{"compound": "amorphous InGaZnO_x (In/Ga/Zn molar ratio 1/3/6)", "system": "O atom (bonded to 1 In, 2 Ga and 1 Zn at 1.86 to 2.46 Å), quenched, defect-free, sample ID 4", "method": "r²SCAN with semicore states", "remark": "such values missed their lab check; a learned potential made the glass", "C_Q(¹⁷O) [MHz]": 2.61}
{"compound": "amorphous In-Zn-O with In:Zn = 1:5", "system": "Zn atom (bonded to 4 O at 1.96 to 2.09 Å), quenched, defect-free, sample ID 2", "method": "LAK on r²SCAN geometries", "remark": "such values missed their lab check; a learned potential made the glass", "⁶⁷Zn NMR quadrupolar coupling parameter C_Q [MHz]": 19.7}
{"compound": "wurtzite GaN with Sc on 41.7% of the cation sites", "system": "stress-free, one quasi-random Ga28Sc20N48 cell, single domain", "method": "r²SCAN+rVV10", "remark": "not checked against measurements", "C11 [GPa]": 275, "C12 [GPa]": 143, "C13 [GPa]": 129, "C33 [GPa]": 201, "C44 [GPa]": 76}
{"compound": "α-Al2O3", "space_group": "#167", "system": "interstitial Ru atom, net spin moment: 2 μB for charge +4, 1 μB for charge +3", "method": "DD-r²SCAN", "remark": "the same atoms are lower as another defect; it has rearranged away from the named sites; an unsure charge correction; such barriers missed their lab check, and real ones can be far lower", "Eb,p (classical, CC diagram, q = +3 before capture) [eV]": 0.16, "hole capture barrier from Marcus theory (initial charge state +3) [eV]": 0.14}
{"compound": "the gas-phase dissociation IrOBr → IrO + Br", "method": "PBE0-D3(BJ)//ωB97X-D3(BJ)", "remark": "not checked against measurements; a ground state's spin is unsure", "BDE(0 K) [eV]": 3.43}
{"compound": "the gas-phase dissociative electron attachment e⁻ + HfCl2(OH)2 → HfCl2(OH) + OH⁻", "method": "r²SCAN-D4//ωB97X-D3(BJ)", "remark": "not checked against measurements", "thermodynamic energy threshold E_thr at 0 K [eV]": 4.01}
{"compound": "Al vacancy on Au-terminated fluorite AuAl2(100)", "system": "bulk-truncated surface, most stable termination", "method": "RPBE", "remark": "not checked against measurements; its lowest form is 2 × Al vacancy plus Al adatom; a lower form of the defect may exist; this ideal face wouldn't be stable in equilibrium", "effective formation energy E_f,eff at T = 300 °C, referenced to the stoichiometric bulk [eV]": 0.28}
{"compound": "bare Si(100), with buckled dimers (p(2×2))", "system": "Ti atom (in Br3Ti; bonded to 3 Br, and to 4 Si of the surface) of reacted TiBr4 (split into Br3Ti (on Si) and Br (on Si)), coverage 0.85 per nm²", "method": "r²SCAN ΔSCF on r²SCAN+rVV10 geometries", "remark": "its lab check passed, but had no case like this; its calibration, in a metal, may not carry over; other products may be lower; less sure, as electrons probably drifted into a level that the hole pulls down; less sure for a transition metal in a compound", "BE(Ti 2p3/2) relative to E_vac of the surface prior to adsorption (single-line experimental calibration) [eV]": 460.70}
{"compound": "a free-standing (001) film of 2 cation layers cut from polar orthorhombic (Pca21) Hf0.5Zr0.5O2", "system": "polar axis c, Hf and Zr in alternate planes, with 1 × (OH⁻ added on the positive face and H⁺ added on the negative face) per 26 Å² cell", "method": "r²SCAN+rVV10", "remark": "not checked against measurements; it may have no barrier to the lower form; sensitive to the arrangement of H; only metastable", "difference in vacuum energy level, positively poled face minus negatively poled face [eV]": 0.38}
{"compound": "gaseous MoBr2(CO)4", "system": "name: dibromotetracarbonylmolybdenum", "method": "ωB97M-V//ωB97X-D3(BJ)", "Mo 4d AO contribution to the excess-electron MO (optimized anion) [%]": 55, "Br 4p AO contribution to the excess-electron MO (optimized anion) [%]": 19, "O 2p AO contribution to the excess-electron MO (optimized anion) [%]": 13, "C 2p AO contribution to the excess-electron MO (optimized anion) [%]": 10, "root-mean-square radius of the excess electron's orbital at the optimized anion geometry [Å]": 2.1}
{"compound": "IrF* dissociation to Ir* and F* on Ir(111) at a preadsorbed I coverage of 2.9 nm⁻²", "system": "A = 1.03 nm²", "method": "harmonic transition-state theory on rev-vdW-DF2", "remark": "this method missed its lab check on clean surfaces' barriers", "log₁₀ of the forward rate constant kf (s⁻¹) at 200 °C": -1.2, "log₁₀ of the forward rate constant kf (s⁻¹) at 300 °C": 1.2, "log₁₀ of the forward rate constant kf (s⁻¹) at 400 °C": 2.9, "log10 of the site-normalized backward rate constant in s⁻¹ at unit coverages, 300 °C": 9.0}
{"compound": "TiSi2", "space_group": "#63", "system": "hydrogen trapped by the titanium vacancy, H adjacent to 2 Si and 2 Ti", "method": "r²SCAN+rVV10 on rescaled r²SCAN geometries", "remark": "not checked against measurements", "interstitial H–vacancy binding energy without zero-point correction (positive = attractive) [eV]": 0.34, "zero-point-corrected vacancy binding energy E_bind of interstitial H (ZPE from r2SCAN, positive when binding is favorable) [eV]": 0.38}
{"compound": "SiO2 (amorphous, dried, strained and exposed Si, free OH: 1.4/nm²)", "system": "Cl atom (in Cl3Zr; bonded to Zr; one of 3 alike) of reacted ZrCl4 (split into Cl3Zr (on O) and Cl (on Si)), adsorbed at an areal density of 0.69/nm²", "method": "r²SCAN ΔSCF on r²SCAN+rVV10 geometries", "remark": "not checked against measurements; one small patch, and a learned potential made the glass; the surface is metastable, as it has a lower form; other products may be lower", "Cl 2p3/2 binding energy minus that of Cl bonded to Zr in gaseous ZrCl4 [eV]": -0.78, "Cl 2p3/2 CLS in the initial-state approximation, relative to Cl bonded to Zr in isolated ZrCl4 molecules [eV]": -0.22, "screening contribution to the Cl 2p3/2 binding energy shift with respect to Cl bound to Zr in gaseous ZrCl4 [eV]": -0.56}
{"compound": "gas-phase reaction HfCl4 + Si(NH2)(OSiH3)3 → Hf(NH2)Cl3 + SiCl(OSiH3)3", "system": "second reactant: a molecular model of an amino group on oxide; surface modeled: silicon oxynitride", "method": "ωB97X-D3(BJ)", "Hf–Cl bond distance (reacting bond, first reactant) [Å]": 2.31, "Mayer bond order of the reacting Hf-Cl bond in the first reactant": 1.17, "Hirshfeld charge q_Hf in reactant 1 [e]": 0.66, "Si–N bond length (reacting bond, second reactant) [Å]": 1.70, "MBO of the reacting Si–N bond in reactant 2": 1.31, "Hirshfeld stockholder charge on the Si atom where the second reactant reacts [e]": 0.58}
{"compound": "fluorinated anatase TiO2(101), with 5.2 terminal F and 5.2 bridging F per nm²", "system": "etch step *TiF2 + *O + HF(g) + H2O(g) → *TiF2-F + *O-H + H2O(g) (HF splitting its H-F bond over TiF2 and O, with H2O as the proton's relay), cell area 1.16 nm²", "method": "r²SCAN+rVV10", "zero-point contribution to E_coads of both molecules before reaction [eV]": 0.17, "difference in zero-point vibrational energy between the separated products and the separated reactants [eV]": 0.14}
{"compound": "aqueous Ge(OH)3-SnH3 + F⁻ reaction (Ge–Sn cleavage, GeSn cluster model)", "system": "3 extra explicit H2O, [etchant] = 1 M, associative pathway", "method": "PBE0-D3(BJ)/SMD//B3LYP-D4", "remark": "this method missed its lab check", "G(Int3) − G(separated reactants) at 25 °C (Int3: bond cleaved, new group on the centre) [kJ/mol]": 82.7, "ΔG(isolated reactants → H-transfer TS4) at 25 °C [kJ/mol]": 109.4, "G_rel of the product complex (25 °C, reference: infinitely separated reactants) [kJ/mol]": 46.1}
{"compound": "[Cu(C6H15NO3)(H2O)]⁺ in aqueous solution", "system": "roughly tetrahedral, singlet, ligand bound by 2 alcohol OH and 1 amine N, protonated at alcohol O and coordinated alcohol O ×2; ligand, in any protonation state: triethanolamine", "method": "ωB97M-V/SMD//B3LYP-D4 with no outer waters", "Wiberg bond order of the Cu–N(amine) bond": 0.12, "lowest Wiberg bond order from Cu to the ligand's alcohol OH": 0.08, "highest Wiberg bond order from Cu to the ligand's alcohol OH": 0.09, "copper–water Wiberg bond order (WBO)": 0.15}
{"compound": "gas-phase reaction SiCl3(CH2CH2CH3) + cyclo[OSiH2OSiH2OSiH2OSiH2] → SiCl2(CH2CH2CH3)(OSiH2OSiH2OSiH2OSiH2Cl)", "system": "second reactant: a molecular model of a siloxane ring of four Si; surface modeled: silica", "method": "r²SCAN-D4//ωB97X-D3(BJ)", "remark": "not checked against measurements", "298 K reaction enthalpy [kJ/mol]": -29.7}
{"compound": "clean W(110)", "system": "C atom (in C2H5Al; bonded to 3 H and C) of reacted AlEt3 (split into C2H5Al (on W) and 2 × C2H5 (on W)), adsorbed at an areal density of 0.88/nm²", "method": "r²SCAN ΔSCF on r²SCAN+rVV10 geometries", "remark": "its lab check passed, but had no case like this; other products may be lower; the hole is probably overscreened in this small cell; a charge-transfer final state, so the main line may lie higher", "BE(C 1s) relative to the Fermi edge with single-line experimental calibration [eV]": 285.06}
{"compound": "polar orthorhombic (Pca21) HfO2 with Zn on 9.38% of the cation sites and compensating vacancies on 4.69% of the O sites", "system": "stress-free, one quasi-random Hf29Zn3O61 cell, single domain, axis 1 the long one and 3 along the polarization as counted from fluorite", "method": "DFT (PBEsol)", "remark": "not checked against measurements", "piezo coefficient d33 [pm/V]": -2.0, "piezo coefficient d31 [pm/V]": 1.1, "piezo coefficient d32 [pm/V]": -2.2, "piezo coefficient d15 [pm/V]": 2.8, "piezo coefficient d24 [pm/V]": 13.3, "clamped-film piezoelectric coefficient d33,f along c [pm/V]": -2.44}
{"compound": "amorphous HfO2 between Ti3AlC(001) electrodes", "system": "Hf atom (bonded to 5 O at 2.01 to 2.27 Å and 1 Al at 3.02 Å; 2.6 Å into the amorphous HfO2 from the electrode's outer plane) in a stack", "method": "r²SCAN ΔSCF", "remark": "atoms' shifts narrowly missed their lab check; one small model of the interface; the stack's own moments are left out; a final state screened by an electron from the metal, up to 1 eV under the poorly screened one; the oxide's binding energies are probably too high", "Fermi-referenced Hf 4f binding energy of the solid minus the vacuum-referenced value for HfF4 gas [eV]": -8.75}
{"compound": "transition state of the gas-phase silylation Pt(acac)2 + SiH4 → Pt(SiH3)(acac) + Hacac", "system": "singlet path, step 1 of 2; Hacac: acetylacetone (enol), acac: acetylacetonate", "method": "ωB97X-D3(BJ)", "r_H–O (bond formed during the reaction) [Å]": 2.36, "Mayer bond order (MBO) of the H–O bond created during the reaction": 0.00}
{"compound": "β-Si3N4", "space_group": "#176", "system": "O incorporated on the N sublattice, 3-fold Si-coordinated N site, mean distance 1.73 Å, total magnetic moment 1 μB for q = 0 and 0 μB for q = -1", "method": "HISS", "remark": "one charge is never the lowest (negative U); such values missed their lab check", "Eem^vert (e⁻ capture, initial q = 0) [eV]": 0.82, "vertical photoionisation energy for electron release from charge state -1 [eV]": 3.52, "vertical photoluminescence energy for hole capture at charge -1 [eV]": 3.11, "vertical absorption energy for exciting a valence band electron to the defect at charge 0 [eV]": 5.80}
{"compound": "diffusion of the Ni vacancy along the coincidence interface of Si-terminated NiSi2(111) with Si-terminated 3C-SiC(111)", "system": "9:13 surface unit cells, twist angle 13.9°, in-plane strain in SiC of 2.9% and 2.9%", "method": "DFT (PBEsol)", "remark": "the same calculation in r2SCAN missed its lab check; an idealized interface", "migration barrier along [-101] [eV]": 1.72, "migration barrier along [1-21] [eV]": 1.72, "minimum migration barrier over directions, relative to the bulk value [eV]": -0.42, "migration barrier in the easiest direction minus the bulk's, plus the segregation energy [eV]": -0.92}